Crystal  Symmetry  System  Functional  Remark  Result
Fe4PtPd  F-43m  Cr substituting for Fe, 1 in 16  r2SCAN  doubtful  N(E) within ~0.4 eV of EF 0.551 states/eV per atom; spin polarization near the Fermi level -48.02 %; M_tot per cell 40.45 μ_B; highest spin moment of any atom 2.971 μ_B
Ag3Te2  P2  In substituting for Ag (10-fold site), 1 in 18  r2SCAN+rVV10  -  N(E) within ~0.4 eV of EF 0.412 states/eV per atom
Ag3Cu7  Pmmm  -  r2SCAN  -  a-axis lattice constant 2.846 Å; unit-cell parameter b 2.919 Å; cell length c 15.93 Å; mass density 9.645 g/cm3; mean nearest-neighbour distance 2.544 Å; closest atom–atom distance 2.459 Å
chalcopyrite-ordered InGaAs2(110)  -  slab thickness = 10.4 Å  r2SCAN  -  surface energy per unit area 0.65 J m⁻²
orthorhombic Zr3Ti5N8  No. 22  -  PBEsol  -  N(E) within ~0.4 eV of EF 0.413 states/eV per atom
β-beryllium nitride(10-10)  -  slab thickness = 4.9 Å  SCAN+rVV10  -  ionisation energy 5.28 eV
monoclinic NbTi5C6  No. 12  -  r2SCAN  -  closest atom–atom distance 2.156 Å
monoclinic Cs2SnZn2Te4  No. 12  -  HSE06  -  a-axis lattice constant 17.10 Å; unit-cell parameter b 4.547 Å; cell length c 8.975 Å; mass density 5.165 g/cm3; mean nearest-neighbour distance 2.980 Å; lattice parameter β (conventional cell) 109.0 °
trigonal SnGeSSe3  No. 156  neutral vacant selenium site (site 1 of 6), 36-site supercell, all Δμ = 0 relative to the elemental phases  HSE06+D3(BJ)  doubtful: it includes the strain energy of another functional's geometry  defect formation energy 1.74 eV
Sr2CeIrO6  P21/c  (010) surface, 11.7 Å film  r2SCAN  -  work function Φ 4.14 eV
cubic MoNi7  No. 225  neutral vacant molybdenum site, supercell of 32 atoms  HSE06  -  N(E) within ~0.4 eV of EF 0.404 states/eV per atom; spin polarization near the Fermi level 2.09 %; M_tot per cell 15.21 μ_B; highest spin moment of any atom 1.252 μ_B
chalcopyrite AgInSe2  I-42d  Na substituting for In, 1 in 8  PBEsol  -  computed electronic gap between occupied and empty levels 0.000 eV
tetragonal La2YNi  No. 99  nickel-site platinum, site fraction 1/8  r2SCAN+rVV10  -  N(E) within ~0.4 eV of EF 1.133 states/eV per atom
hexagonal Sr7Ag3  No. 186  silver-site gold, site fraction 1/12  HSE06  -  N(E) within ~0.4 eV of EF 0.709 states/eV per atom
orthorhombic diphosphorus trisulfide  No. 31  nanosheet, 1-layer-thick film  rVV10  -  computed band gap 2.37 eV
hexagonal CaRh3Ga2  No. 191  neutral vacant rhodium site, supercell of 36 atoms  PBEsol  -  N(E) within ~0.4 eV of EF 0.578 states/eV per atom
tetragonal MgGa2SiN4(100)  No. 121  slab thickness = 4.5 Å  N12  -  work function Φ 5.45 eV
tetragonal LaPb(001)  No. 141  slab thickness = 22.1 Å  r2SCAN+SOC  doubtful: it includes the strain energy of another functional's geometry  surface energy per unit area 0.51 J m⁻²
rhombohedral CdZn3Se2Te2(11-20)  No. 160  slab thickness = 4.2 Å  HSE06  -  electron affinity χ 3.05 eV
La4RuAu3  Pmm2  -  r2SCAN  -  θD from elastic constants 161.8 K
KYTe2  R-3m  (10-10) surface, 5.1 Å film  HSE06  -  computed band gap 1.38 eV
Cd2SnO4  Pbam  Cl substituting for O (5-fold site), 1 in 16  optPBE-vdW  -  substitution energy E_sub 2.11 eV
LaRhPdSbAs  -  film, in (100) orientation,, ~9 Å thick, indexed on the ordered crystal's axes  LDA  -  work function Φ 4.37 eV
tetragonal TiNbO4  No. 109  -  PBEsol+DMFT  -  highest long-lived on-site d-electron moment in the paramagnetic (PM) phase 0.289 μ_B; largest instantaneous d-shell moment m_inst 1.432 μ_B; quasiparticle mass enhancement 1/Z 1.326
tetragonal HfPt9Sn2  No. 123  neutral vacant platinum site (site 2 of 4), 24-site supercell, all Δμ = 0 relative to the elemental phases  HSE06  doubtful: it includes the strain energy of another functional's geometry  defect formation energy 0.94 eV
Hg2SeS  Cm  -  MACE-MPA-0 (machine-learned potential)  -  B0 43 GPa
monoclinic Au8Cu3  No. 12  neutral vacant gold site (site 4 of 4), Cu-rich case, periodic cell with 33 atoms  r2SCAN  -  defect formation energy 0.62 eV
trigonal V6NiP  No. 143  -  PBEsol  -  N(E) within ~0.4 eV of EF 1.103 states/eV per atom
Sr2MgSn  Fm-3m  (110) surface, 17.0 Å film  r2SCAN+D3(BJ)-ATM  -  work function Φ 2.88 eV
NiCuZnAl  F-43m  -  PBEsol  -  N(E) within ~0.2 eV of EF 0.329 states/eV per atom; average band velocity magnitude at EF 9.244 10⁵ m/s; VRH shear modulus G 52.38 GPa; Young's modulus (Voigt–Reuss–Hill average) 141.0 GPa; elastic constant C11 173.0 GPa; elastic constant C12 143.0 GPa
trigonal SrMn2Sb2  No. 164  antimony-site tin, site fraction 1/12  HSE06  doubtful  M_tot per cell 0.000 μ_B; highest spin moment of any atom 4.407 μ_B
orthorhombic Pd8CuGe2  No. 71  -  SOGGA  -  computed band gap 0.00 eV